Computed values

Calculations on an iron interstitial in PZT 50/50 (Pb2ZrTiO6) (R3m) with r²SCAN (remark: a lower state may be missing) yield a local magnetic moment on the Fe atom in charge state +3, within its PAW sphere of 2.66 μB and a local magnetic moment on the Fe atom in charge state 0, within its PAW sphere of 2.54 μB.